DFT results

- (2×1) Si(100) with Br on every dimer atom, one each, etch step Br2(g) → Br (near the surface, with no covalent bond to it) + Br (on its neighbour Si), with none of the surface's bonds parted, where Br isn't free, but shares its unpaired electron with Br, 2.9 Å away (the first reaction of Br2 near the Si-Si back bond of (*Si)2(*SiBr)SiBr), periodic surface cell, 1.18 nm² in area: HSE06-D3(BJ)//r2SCAN+rVV10 with a CCSD(T) cluster correction (remark: not checked against measurements) adsorption energy E_ads prior to reaction, with negative values for exothermic adsorption -0.27 eV
- amorphous SiO2 with 4.1 OH per nm², etch step (*O)2SiF(OH) + HCl(g) → (*O)2SiClF + H2O(g) (HCl replacing OH), at a site where one Si atom starts bonded to F at 1.59, O at 1.59, O at 1.61, O at 1.63 Å, 1.45 nm² cell: rev-vdW-DF2//r2SCAN+rVV10 (remark: not checked against measurements; one patch of a glass that a learned potential made; one site of one small amorphous model; the reference surface relaxed to a lower form; the surface is metastable, as it has a lower form) adsorption energy E_ads prior to reaction, with negative values for exothermic adsorption -0.30 eV, reaction energy ΔE = E(separated products) − E(separated reactants) 0.32 eV, E(adsorbed products) − E(separated reactants) -0.17 eV, ΔE_des of the gaseous product 0.48 eV
- Si(001)-(2×1):H surface with SB steps of the rebonded type, bare only at the reaction site, reaction SiH2Cl2(g) → SiHCl2* + H* (dissociative adsorption) at two neighbouring rebonded atoms at a step's foot (bare Ge and bare Ge), slab model with a 4.73 nm² lateral cell: rev-vdW-DF2//r2SCAN+rVV10 (remark: not checked against measurements; its electronic state is in doubt) E_ads of the unreacted molecule (negative = bound) -0.42 eV
- α-AlF₃(01-12), five-coordinated site, ligand transfer F* + HCOOH → HCOO* + HF, which hands HCOO to a top Al atom (originally bonded to 5 F), periodic surface cell, 1.92 nm² in area: rev-vdW-DF2//r2SCAN+rVV10 (remark: not checked against measurements) adsorption energy E_ads prior to reaction, with negative values for exothermic adsorption -1.89 eV, reaction energy ΔE = E(separated products) − E(separated reactants) -0.97 eV, E(adsorbed products) − E(separated reactants) -1.80 eV, ΔE_des of the gaseous product 0.82 eV
- otherwise hydrogen-covered germanium (001)-(2×1) surface, reaction GeH4(g) → GeH3* + H* (dissociative adsorption) at the two atoms of one dimer (bare Ge and bare Ge), slab model with a 2.56 nm² lateral cell: r2SCAN+rVV10 (remark: not checked against measurements) E_ads of the unreacted molecule (negative = bound) -0.36 eV, energy of reaction, from isolated reactants to product -1.84 eV
- (0001) surface of β-Si₃N₄ covered with NH₂ (6.0 nm⁻²) and NH (6.0 nm⁻²), reaction N-H* + SiMe3(NHSiMe3) → N-SiMe2(NHSiMe3)* + CH4 (first ligand exchange), simulation box cross-sectional area: 1.50 nm2: HSE06-D3(BJ)//r2SCAN+rVV10 with a ωB97M-V cluster correction (remark: not checked against measurements) binding energy of the reactant to the surface (negative if bound) -0.68 eV, reaction energy after byproduct desorption, relative to the separated reactants -1.43 eV, energy change on going from infinitely separated reactants to surface-bound products, before any desorb -1.62 eV, volatile by-product desorption energy 0.19 eV
- otherwise H-covered 4H-SiC(000-1), reaction C2H2(g) → C2H2* (addition to dangling bonds; one C atom bonds to the bare site) at a bare C atom, neighbouring C atom carrying H, lateral cell area 0.98 nm²: HSE06-D3(BJ)//r2SCAN+rVV10 (remark: not checked against measurements) E_ads of the unreacted molecule (negative = bound) -0.28 eV, energy of reaction, from isolated reactants to product -1.50 eV